Formula & Space group & Case & experiment & Method & Remark & Result \\
\hline
ordered W₀.₅Mo₀.₅N & P3m1 & - & - & DFT-PBE & - & lattice parameter along the a axis 2.936 Å; cell parameter along the c axis 6.352 Å; ρ_calc 10.78 g cm⁻³; average distance from each atom to its closest neighbor 1.993 Å; shortest interatomic contact 1.982 Å \\
zirconium silicon sulfide(100) & P4/nmm & film thickness 8.8 Å & - & DFT-PBEsol & - & surface energy σ 1.84 J m⁻² \\
BaFeNiAl₉ & P-6m2 & neutral Fe-on-Al antisite (FeAl) (next to 8 Al and 2 Fe), 24-atom cell, chemical potentials of the pure elements & - & MACE-MPA-0 (machine-learned potential) & - & E_f 0.95 eV \\
Na2BaMgN2O8 & P-3 & - & - & DFT-PBE & - & CBM effective mass 0.70 m_e \\
Ge₂Sb₂S₅ & Cm & - & - & PET-OMat-S (machine-learned potential) & - & enthalpy of formation -0.21 eV/atom \\
AlB₂P₂As(11-20) & P3m1 & film thickness 8.7 Å & - & DFT-PBE & - & IP 5.12 eV \\
Nb₂Cr₂CN & P4mm & Al-on-Cr substitution (AlCr) (next to 1 C), substituted fraction x = 1/8 & - & DFT-PBE & - & near-Fermi-level density of states (DOS, window half-width ≈ 0.4 eV) 0.535 states/eV per atom; spin polarization near the Fermi level -1.09 %; M_tot per cell 0.458 Bohr magnetons; largest on-site spin moment 0.289 Bohr magnetons \\
nickel monosilicide & - & (001)-oriented film, ~8 Å thick & - & PW91 & - & near-Fermi-level density of states (DOS, window half-width ≈ 0.2 eV) 0.436 states/eV per atom \\
CaHF & F-43m & (110) surface, 9.5 Å film & - & DFT-PBEsol & - & IP 4.77 eV \\
Al₅GaN₄AsP & P3 & - & - & DFT-PBEsol & - & directionally averaged hole effective mass (harmonic mean) 0.531 m_e; Voigt–Reuss–Hill shear modulus 70.90 GPa; Hill Young's modulus EH 180.7 GPa; ω_max(Γ) of the simulation cell 721.3 cm⁻¹; mixing enthalpy with respect to P31m Al₅GaN₄As₂ and P31m Al₅GaN₄P₂ -0.420 meV atom⁻¹; ν (Hill average) 0.274 \\
ordered Sc₀.₈In₀.₂N & I4/m & neutral N vacancy (VN) (next to 1 In and 5 Sc), 30-atom cell, chemical potentials of the pure elements & - & DFT-PBEsol & - & E_f 3.01 eV \\
Zr2CoP & P21/m & (010) surface, 7.3 Å film & - & DFT (LDA) & - & workfunction 3.82 eV \\
mercury(II) telluride & F-43m & Sb-on-Te substitution (SbTe), substituted fraction x = 1/16 & - & DFT-PBEsol & - & energy of substitution 0.70 eV \\
ordered W₀.₅Mo₀.₅S₁.₅Te₀.₅ & Pmn2₁ & - & - & MACE-MPA-0+D3(BJ) (machine-learned potential) & - & mean atomic volume 19.7 A^3/atom \\
ordered Ge₀.₄Si₀.₆ & C2/m & - & - & optB86b-vdW & - & computed widest band gap in the vicinity of the Fermi level 0.527 eV; computed electronic gap between occupied and empty levels 0.527 eV \\
LiNO₂(110) & Imm2 & film thickness 13.9 Å & - & DFT-PBEsol & doubtful: it includes the strain energy of another functional's geometry & surface energy σ 0.11 J m⁻² \\
orthorhombic osmium diboride(100) & Pmmn & film thickness 5.7 Å & - & MS2 & - & near-Fermi-level density of states (DOS, window half-width ≈ 0.2 eV) 0.339 states/eV per atom \\
Si₂CGe & P3m1 & Sn-on-Ge substitution (SnGe), substituted fraction x = 1/9 & - & DFT-PBEsol & - & near-Fermi-level density of states (DOS, window half-width ≈ 0.4 eV) 0.277 states/eV per atom \\
trimanganese silicide & Fm-3m & neutral Mn-on-Si antisite (MnSi), supercell of 32 atoms, under manganese-rich conditions & - & DFT-PBE & doubtful & E_f 0.51 eV \\
TiCo2Hg & Fm-3m & (110) surface, 6.4 Å film & - & RPBE & - & workfunction 3.72 eV \\
ordered W₀.₁₂₅Mo₀.₈₇₅N & Cm & neutral Mo vacancy (VMo) (site 4 of 5), 32-atom supercell & - & SCAN & - & near-Fermi-level density of states (DOS, window half-width ≈ 0.4 eV) 0.402 states/eV per atom \\
TaIrSi & Pnma & - & - & DFT-PBEsol & - & near-Fermi-level density of states (DOS, window half-width ≈ 0.4 eV) 0.317 states/eV per atom \\
orthorhombic PtSi & Pnma & (001) surface, 5.9 Å film & PtSi (Pnma): work function = 5.4 eV (300 K) & DFT-PBEsol & - & workfunction 4.76 eV \\
P-copper tungsten sulfide & - & freestanding sheet, number of layers: 4 & - & PBE+D3(BJ) & - & IP 5.67 eV \\